Formula, Space group, Case, Theory, Remark, Result
protolytic ligand substitution of RuCl4(g) with (CH3)3CNH2(g) that produces Ru((CH3)3CNH)Cl3(g) and releases HCl(g), -, -, ωB97M-V//ωB97X-D3(BJ), this method missed its lab check on transition metals' reaction enthalpies; a ground state's spin is unsure, enthalpy of reaction at 298 K -48.8 kJ mol⁻¹; Gibbs free energy of reaction at 100 °C and 1 bar -41.9 kJ mol⁻¹; Gibbs free energy of reaction at 200 °C and 1 bar -39.9 kJ mol⁻¹; Gibbs free energy of reaction at 300 °C and 1 bar -38.0 kJ mol⁻¹; Gibbs free energy of reaction at 400 °C and 1 bar -36.2 kJ mol⁻¹
β-Si3N4, -, "interstitial O adjacent to a Hf-on-Si substitution, net spin 1 μB at charge -1 and 0 μB at charge -2, in a metastable form at charge -2", HISS, one charge is never the lowest (negative U), "ΔQ (-1/-2) 2.93 amu^½ Å; largest atom displacement on changing charge state, -1/-2 0.28 Å"
amorphous InGaZnO4 (cooled at 270 K/ps), -, "O atom (neighbours Zn at 1.96 Å (which has 4 O), Zn at 2.02 Å (4 O), Zn at 2.06 Å (4 O), In at 2.22 Å (5 O)), defect-free, quenched sample 6, 1 eV broadening, energy scale calibrated to ZnO's measured peak", r2SCAN with a full core hole, such values missed their lab check; a learned potential made the glass, rising-edge energy at 0.25 Mb in the O K-edge absorption spectrum 531.70 eV; absorption-weighted mean photon energy ⟨E⟩ at the O K edge from 528 to 548 eV 538.22 eV; position of the 1st of 3 absorption peaks at the O K edge 533.9 eV; absorption peak position E_peak at the O K edge (peak 2 of 3) 540.2 eV; energy of the 3rd of 3 absorption maxima at the oxygen K edge 544.2 eV
"carbon-doped polar orthorhombic Hf0.5Zr0.5O2 (space group Pca2_1), C on 3.12% of anion sites, compensating V_O on 3.12% of O sites", -, "stress-free, one quasi-random Hf16Zr16C2O60 cell", GGA-PBEsol, not checked against measurements, theoretical bandgap energy (counting any defect levels) 2.25 eV
α-quartz SiO2, P3_221, "O-site vacancy adjacent to a C-on-Si substitution, net spin 1 μB at charge -1 and 0 μB at charge -2", HSE06 + one-dimensional multiphonon theory, "it has rearranged away from the named sites; the repulsion is overstated; such values missed their lab check badly, and real capture can be far faster", "electron trapping cross-section at 300 K, direct multiphonon mechanism, trap charge -1 before capture 1.1e-22 cm²; electron trapping cross-section at 450 K, direct multiphonon mechanism, trap charge -1 before capture 2.2e-21 cm²; direct multiphonon rate coefficient for electron capture at T = 300 K into the defect with initial charge q = -1 1.8e-15 cm³/s; activation energy of the electron capture cross-section near 300 K, charge state -1 0.22 eV"
cubic AlGa3P4, P-43m, "Nb-on-Al substitution, an ordered alloy", r²SCAN, this charge state isn't settled, "d_min(Nb–P), q = -1 2.43 Å; displacement of Nb from the lattice site in charge state -1 0.00 Å"
amorphous Ga-Zn oxide (Ga:Zn = 1:5), -, O atom (of those within 4 Å) whose 1s level changes most at an O vacancy (charge 0), LAK ΔSCF on r2SCAN geometries, not checked against measurements; a learned potential made the glass; some sites include a lasting rearrangement of the glass, "O 1s core-level shift (CLS) averaged over 28 sites and referenced to the mean O binding energy in the defect-free film -0.17 eV; O 1s core-level binding energy shift relative to the O average in the defect-free film (minimum over 28 sites) -0.84 eV; ΔBE(O 1s) relative to the O mean in the defect-free film (max of 28 sites) 0.59 eV; 1σ spread of the O 1s core-level binding-energy shift over 28 sites 0.34 eV; O 1s core-level binding energy shift relative to the O average in the defect-free film, averaged over the 8 sites bonded to 1 Ga and 2 Zn -0.28 eV; O 1s core-level binding energy shift relative to the O average in the defect-free film, averaged over the 6 sites bonded to 1 Ga and 3 Zn 0.21 eV"
diamond (C), -, "Y at a substitutional site, charge +2, spin 3/2, about C3v symmetry, nucleus: C with 4 C at 1.52 to 1.55 Å, 2.17 Å from the atom with the most spin, mean of 6 alike", DD-PBE0 on HSE06 geometries, the ground state is unsure, "¹³C isotropic hyperfine parameter a_iso 11.2 MHz; dipolar part of the ¹³C hyperfine interaction, (A∥ − A_iso)/2 1.97 MHz; local spin population from Voronoi analysis 0.045 electrons"
"Ge(100)-(2×1), with one H on each dimer atom", -, "etch step (*Ge)2Ge(OH)2 + H2O(g) + NH3(g) → (*Ge)Ge(OH)3 + *GeH + NH3(g) (H2O breaking the Ge-Ge back bond, with NH3 as the proton's relay; once the site has reacted with 1 H2O), 1.28 nm² cell", rev-vdW-DF2//r2SCAN+rVV10, r2SCAN+rVV10 missed its lab check on barriers; a barrierless path may exist; a higher saddle may lie on the way; the saddle covers only a later part of the step; the saddle covers only part of the step, reverse activation energy relative to the adsorbed products 0.84 eV
hafnon (HfSiO4), -, "Mn-on-Hf substitution, net spin 5 μB at charge +2 and 4 μB at charge +1", r²SCAN, the spin is unsure; one charge would lose its carrier to a band; from an extrapolated curve; such values missed their lab check, energy released on relaxing charge state +2 from the equilibrium geometry of charge state +1 to its own 0.85 eV
zinc-blende InP, F-43m, "N on P's site next to a vacancy of In, charge -3, atom: N with 3 In at 2.12 Å, part of the defect", r2SCAN ΔSCF, such values missed their lab check; one k-point can split like atoms by about 0.3 eV, "N 1s XPS chemical shift vs. N on the P site (q = 0) -1.79 eV; initial-state component of the N 1s XPS chemical shift, referenced to nitrogen substituting for phosphorus in the 0 charge state -1.90 eV; core-hole screening contribution to the N 1s binding-energy shift with respect to substitutional N_P with charge 0 0.11 eV"
interstitial oxygen near the interface between amorphous HfO2 and the underlying amorphous In2O3, -, "2.4 Å into the amorphous HfO2 from interface 1, bonded to 1 Hf + 2 O at charge +2, bonded to 2 Hf + 2 In at charge -2", r²SCAN, one site in one model; one charge is only metastable; the glass itself may hold the carrier; the defect moves or rebonds away from this site; its depth differs with its charge; the same calculation in HSE06 missed its lab check, "trap energy E_T − E_V for the +2/+1 transition, with respect to the a-In2O3 valence band -0.45 eV"
monoclinic HfO2, P2_1/c, "Y-on-Hf substitution adjacent to a Sn-on-Hf substitution, charge 0, spin 1/2, about C1 symmetry, nucleus: Y with 7 O at 2.15 to 2.39 Å, part of the defect, 4.5 Å from the atom with the most spin", DD-PBE0 on HSE06 geometries, the isotropic part lacks core polarization, isotropic part of the ⁸⁹Y hyperfine tensor -10.9 MHz; Y-89 axial HFCC b (A∥ = a_iso + 2b) -2.65 MHz
Sc_Pd in the outermost atomic layer of Pd(111), -, -, RPBE on rescaled rev-vdW-DF2 geometries, the same calculation in rev-vdW-DF2 missed its lab check on pure metals, E_f(Sc_Pd) with respect to solid Sc and Pd -3.28 eV; segregation energy relative to the equivalent site 4.5 Å below the surface (negative if this site is favored) 0.37 eV
amorphous In-Zn oxide (In:Zn = 1:3), -, "O atom (bonded to 3 In and 1 Zn; 3.65 Å from the defect) at an O vacancy holding one H (charge +1; as H on metal; the missing O was bonded to 1 In and 3 Zn; nearest metals In at 1.8 Å, Zn at 2.1 Å, Zn at 2.2 Å, Zn at 2.2 Å and In at 3.3 Å)", r²SCAN, "not checked against measurements; a learned potential made the glass; without the cell's charged background, about 0.2 eV higher per unit of positive charge; with the core hole its sign may differ", initial-state oxygen 1s core-electron binding energy minus its mean value in the film without defects 0.04 eV; initial-state ΔBE(O 1s) vs. the same atom without the defect 0.40 eV
reaction SiH3N(CH3)2* → N(CH3)2* + SiH3* on Ni/Si-terminated NiSi(111) precovered with 1.9 (EtCp) per nm², -, 1.54 nm² cell, rev-vdW-DF2, this method missed its lab check on clean surfaces' barriers; any barrier to entering the layer is left out, "E_a,app (from the gas-phase reactant) -0.47 eV"
hexagonal Co, P6_3/mmc, in hydrostatic tension, GGA-PBEsol, -, E_strain at 0.8% mean linear strain 4.6 meV/atom; E_strain at 2% mean linear strain 26.9 meV/atom; E_strain at 4% mean linear strain 99.1 meV/atom; E_strain at 6% mean linear strain 206.8 meV/atom
monoclinic ZrO2, P2_1/c, "interstitial H adjacent to an Y-on-Zr substitution, charge 0, atom: Zr with 7 O at 2.09 to 2.20 Å and 1 H at 2.36 Å, 2.4 Å from the defect", r2SCAN ΔSCF, "such values missed their lab check, which had only other elements", ΔBE(Zr 3d) vs. defect-free bulk 0.16 eV; initial-state contribution to the Zr 3d core-level shift relative to the perfect crystal 0.15 eV; ΔE_B(Zr 3d) due to final-state effects (vs. the pristine host) 0.01 eV
4H-SiC, -, "S-on-C substitution adjacent to a Ga-on-Si substitution, 4H polytype, charge 0, spin 1/2, on the hexagonal site of C and the hexagonal site of Si, about C1 symmetry, nucleus: C with 4 Si at 1.84 to 1.89 Å, 1.84 Å from the atom with the most spin", HSE, may not be the lowest state of this charge; the cell is far too small for this state; sensitive to the k-mesh, local spin population from Voronoi analysis 0.015 electrons; net s-electron spin within the atom's projector augmented-wave sphere 0.005 electrons; p-orbital spin population in the atom's PAW sphere -0.005 electrons
rutile SnO2, P4_2/mnm, "Al-on-Sn substitution, neutral, 1 unpaired electron, 1e20 defects/cm³", r2SCAN + T-matrix and Boltzmann transport, this method missed its lab check; leaves out scattering by the defect's spin or reorientation; sensitive to a small gap between the defect's levels, mean phonon-defect scattering rate at 1.5 THz (force-constant perturbation only) 2.4 ns⁻¹; mean phonon-defect scattering rate at 2 THz (force-constant perturbation only) 7.6 ns⁻¹; mean phonon-defect scattering rate at 3 THz (force-constant perturbation only) 92 ns⁻¹; mean phonon-defect scattering rate at 4 THz (force-constant perturbation only) 92 ns⁻¹; mean phonon-defect scattering rate at 6 THz (force-constant perturbation only) 110 ns⁻¹; mean phonon-defect scattering rate at 8 THz (force-constant perturbation only) 150 ns⁻¹
gaseous WF5(OEt), -, name: ethoxopentafluorotungsten, G0W0@ωB97X-D3(BJ)//ωB97X-D3(BJ), not checked against measurements, "binding energy of the occupied level numbered 19 from the HOMO, degenerate sets counted once 32.4 eV; binding energy of the occupied level numbered 20 from the HOMO, degenerate sets counted once 36.3 eV; binding energy of the occupied level numbered 21 from the HOMO, degenerate sets counted once 37.1 eV"
bare GaN(10-10) surface, -, "C atom (in C5HF6O2; bonded to 3 F and C; C-F 1.34 to 1.35 Å, C-C 1.56 Å) of reacted hexafluoroacetylacetone (enol) (split into C5HF6O2 (on Ga and N) and H (on N)), coverage 1.01 per nm²", PBEsol ΔSCF on r2SCAN+rVV10 geometries, not checked against measurements; other products may be lower, "C 1s core-level shift (CLS) referenced to C in gas-phase hfacH bound to 3 F and C with bond lengths to heavy atoms of 1.32, 1.34, 1.35 and 1.54 Å -2.20 eV"
La2Si2O7 (amorphous), -, one triplet O2 molecule, transition-state theory on rev-vdW-DF2 on r2SCAN+rVV10 geometries, "not checked against measurements; a learned potential made the glass; the search can miss sites where the gas takes an electron or reacts; uncertain by an order of magnitude or more; a real film may be far more permeable; in some cells one of the path's saddles is unconfirmed, so the barrier may be too low, or a lower path may be missing, or the barrier is only a lower bound for its path", "log10 permeability in mol/(m s Pa) at 25 °C (dilute-gas limit, median of 5 cells) -47.2; log10 permeability in mol/(m s Pa) at 200 °C (dilute-gas limit, median of 5 cells) -35.6; log10 permeability in mol/(m s Pa) at 400 °C (dilute-gas limit, median of 5 cells) -29.7; log10 permeability in mol/(m s Pa) at 900 °C (dilute-gas limit, median of 5 cells) -23.6"
clean surface of Al2O3 in the amorphous phase, -, "reacted SiMe3(NMe2) (split into C4H12NSi (on Al and O) and CH3 (on Al)), coverage 0.90 per nm²", r2SCAN on r2SCAN+rVV10 geometries, "one small patch, and a learned potential made the glass; other products may be lower", ΔE_vac relative to the adsorbate-free surface -1.15 eV
amorphous In-Ga mixed oxide with a molar In-to-Ga ratio of 1:1, -, "O atom (bonded to 1 In and 2 Ga at 1.90 to 2.08 Å), defect-free, quenched sample 6", LAK on r2SCAN geometries, such values missed their lab check; a learned potential made the glass, NQCC C_Q for ¹⁷O 4.73 MHz
ZrHfO4, Pc, "O-site vacancy adjacent to a Sc-on-Hf substitution, polar orthorhombic phase, Hf and Zr in alternate (001) planes, charge 0, spin 1/2, on the O site with 2 Hf and 1 Zr at a mean 2.11 Å, about C1 symmetry, nucleus: O with 1 Hf at 2.03 Å, 1 Zr at 2.13 Å and 1 Sc at 2.14 Å, 3.15 Å from the atom with the most spin", HSE, -, p-orbital spin population in the atom's PAW sphere 0.012 electrons
reaction Ir(hfac)(CO)2* → Ir(hfac)(CO)* + CO* on Ir(211) precovered with 7.7 NH per nm², -, "1.82 nm² cell, hfac: hexafluoroacetylacetonate", r2SCAN+rVV10//rev-vdW-DF2, the same calculation in rev-vdW-DF2 missed its lab check on clean surfaces' barriers; the top lies below the separated reactants or products, "E_a,app (from the gas-phase reactant) -2.21 eV"
"ZnO(0001) (wurtzite, hydroxylated, 5.6 bridging OH/nm²)", -, "Ga atom (in C2H7GaNO; bonded to O and N, and to 2 O of the surface) of the adsorbed product of the step O-Ga(NMe2)2* + H2O → O-Ga(NMe2)(OH)* + HNMe2 (earlier: Ga(NMe2)3 monomer binds at O-H and loses NMe2 as HNMe2), coverage 0.92 per nm²", r2SCAN ΔSCF on r2SCAN+rVV10 geometries, not checked against measurements; the slab has an unscreened polarization field; the product may have lower forms, core-level Ga 2p3/2 binding-energy shift (relative to Ga bonded to 3 N in gaseous Ga(NMe2)3) -2.74 eV; initial-state part of the Ga 2p3/2 shift (relative to Ga bonded to 3 N in gaseous Ga(NMe2)3) -2.23 eV; final-state (screening) part of the Ga 2p3/2 shift (relative to Ga bonded to 3 N in gaseous Ga(NMe2)3) -0.51 eV
rock salt Al0.75Sc0.25N with Ca on 2.08% of the cation sites and O on 2.08% of the anion sites, -, "stress-free, one quasi-random Al35Sc12CaN47O cell", r2SCAN+rVV10, -, effective coordination number of aluminum 5.8; mean Al bond length 2.057 Å; effective coordination number of scandium 5.9; mean Sc bond length 2.156 Å; effective coordination number of calcium 5.9; mean Ca bond length 2.222 Å
BN, F-43m, "interstitial He, in the lowest form on its migration path", GGA-PBEsol, not checked against measurements, isotropic elastic dipole in charge state 0 (positive for lattice expansion) 9.5 eV
bare AlN(10-10), -, "ordered monolayer of the thiol C12H23F3S (R-SH → RS* + H*, R = 12,12,12-trifluorododecyl, H* on a surface anion), 3.24 molecules per nm², 1 per cell", rev-vdW-DF2, this kind of calculation missed its lab check; such tilts were far too large, tilt angle of the tails relative to the surface normal 52 °
beta-Ga2O3, -, "Si-on-Ga substitution adjacent to a C-on-O substitution, charge 0, at a 3-fold site of O and a 4-fold site of Ga, C1 symmetry, local vibrational mode: the 3rd highest of 4", PBEsol at r2SCAN's lattice, "its lab check passed, but had no case like this; may lie within the host's longitudinal optical band", mode frequency (harmonic) 818 cm^-1